crystal & space group & theory & remark & energy relative to the composition-weighted average of Cu$_{3}$BiSe$_{4}$ and Au$_{3}$BiSe$_{4}$ in their I$\bar{4}$2m forms [meV/atom] \\
\hline
Cu2AuBiSe4 & I-42m & optB88-vdW & doubtful: it includes the strain energy of another functional's geometry & 5.818 \\